Compound; Space group; System; Theory; Remark; Result
PtNiGeSi; P21; +2% biaxial strain in the (100) plane; PBE; -; DOS at the Fermi level 0.440 states/eV per atom
WTiCN; P-3m1; -0.75% biaxial strain in the (0001) plane; WC; -; DOS at the Fermi level 0.707 states/eV per atom
Bi2O5; Cmmm; -; PBEsol; -; DOS at the Fermi level 0.395 states/eV per atom
ZnSnO3; Cm; -; PBE; -; DOS at the Fermi level 0.035 states/eV per atom
SrRuO3; Cmcm; at 20 GPa; LDA; doubtful: the k-mesh, or the interpolation on it, may be too coarse; DOS at the Fermi level 0.375 states/eV per atom
MoS3; Pm-3m; -; PBEsol; -; "DOS at the Fermi level 0.703 states/eV per atom; mean Fermi velocity ⟨v_F⟩ 5.529 10⁵ m/s"
Al3Sn; I4/mmm; -; r2SCAN; -; "DOS at the Fermi level 0.383 states/eV per atom; mean Fermi velocity ⟨v_F⟩ 13.94 10⁵ m/s"
WNbS2Te2; P3m1; -; PBE+D3(BJ); -; DOS at the Fermi level 0.808 states/eV per atom
InP; P4/nmm; -; r2SCAN+rVV10; doubtful; "DOS at the Fermi level 0.227 states/eV per atom; mean Fermi velocity ⟨v_F⟩ 3.588 10⁵ m/s"
L12 Pt3Pb; -; -; r2SCAN; -; "DOS at the Fermi level 0.294 states/eV per atom; mean Fermi velocity ⟨v_F⟩ 2.885 10⁵ m/s"
Co2Cu2InGa; P-6m2; -; LDA; -; "DOS at the Fermi level 0.708 states/eV per atom; spin polarization near the Fermi level -38.13 %; highest spin moment of any atom 0.949 μB"
SnGe; P63/mmc; at 4.5 GPa; PBEsol; doubtful; DOS at the Fermi level 0.525 states/eV per atom
Ti2AgCu; P4mm; -0.75% biaxial strain in the (001) plane; PBEsol; -; "DOS at the Fermi level 0.605 states/eV per atom; mean Fermi velocity ⟨v_F⟩ 3.893 10⁵ m/s"
Ni2Ag3Cu2Ga; Pmmm; -3% biaxial strain in the (001) plane; PBE; -; "DOS at the Fermi level 0.307 states/eV per atom; energy relative to the unstrained structure 9.256 meV per atom"
IrSe2; P-3m1; -; rev-vdW-DF2; -; "DOS at the Fermi level 0.630 states/eV per atom; mean Fermi velocity ⟨v_F⟩ 4.207 10⁵ m/s"
TaSiGe2; P3m1; -; LDA; -; "DOS at the Fermi level 0.835 states/eV per atom; mean Fermi velocity ⟨v_F⟩ 2.329 10⁵ m/s"
CoNiGeSi; P2_1; -; PBEsol; -; DOS at the Fermi level 0.460 states/eV per atom
Al2Ga2N3As; Cm; -; LDA; -; DOS at the Fermi level 0.064 states/eV per atom
bcc Mo; -; -; PBE; -; "DOS at the Fermi level 0.623 states/eV per atom; mean Fermi velocity ⟨v_F⟩ 7.730 10⁵ m/s"
PdPtGeSi; Pm; at 7.5 GPa; PBE; -; DOS at the Fermi level 0.246 states/eV per atom
InS; P6_3/mmc; started as wurtzite; LDA (VWN); -; "DOS at the Fermi level 0.550 states/eV per atom; mean Fermi velocity ⟨v_F⟩ 5.399 10⁵ m/s"
La2NiZnS6; R-3; +3% biaxial strain in the (0001) plane, other dimensions held; PBE; -; "DOS at the Fermi level 0.468 states/eV per atom; energy relative to the unstrained structure 19.07 meV per atom; half-trace of the in-plane stress tensor (compression negative) 4.867 GPa"
Sn3C; P3m1; -; PBE; -; DOS at the Fermi level 0.561 states/eV per atom
AgAl; Pmmn; +2.4% biaxial strain in the (010) plane; r2SCAN; -; DOS at the Fermi level 0.228 states/eV per atom
HfN; P63mc; -; r2SCAN; -; "DOS at the Fermi level 0.673 states/eV per atom; relative energy vs. the P63/mmc polymorph 456.7 meV per atom"
CdCuSn2O6; R3; -; PBEsol; -; "DOS at the Fermi level 0.360 states/eV per atom; spin polarization near the Fermi level -99.99 %; highest spin moment of any atom 0.623 μB"
BaPb; Cmcm; -; LDA; -; "DOS at the Fermi level 0.400 states/eV per atom; mean Fermi velocity ⟨v_F⟩ 3.877 10⁵ m/s"
WTiO4; Cmmm; +2% biaxial strain in the (010) plane, other dimensions held; PBEsol; -; DOS at the Fermi level 0.692 states/eV per atom
δ-AuSn; P6_3/mmc; -; PBE; -; "DOS at the Fermi level 0.329 states/eV per atom; mean Fermi velocity ⟨v_F⟩ 11.65 10⁵ m/s"
Li2PdIn; F-43m; -; revPBE; -; "DOS at the Fermi level 0.389 states/eV per atom; mean Fermi velocity ⟨v_F⟩ 8.615 10⁵ m/s"
Al; Cmcm; -; PBEsol; -; "DOS at the Fermi level 0.392 states/eV per atom; mean Fermi velocity ⟨v_F⟩ 12.69 10⁵ m/s"
BePr3PSe4; P-43m; at 2 GPa; r2SCAN+D4; -; "DOS at the Fermi level 2.509 states/eV per atom; spin polarization near the Fermi level 99.77 %; highest spin moment of any atom 1.910 μB"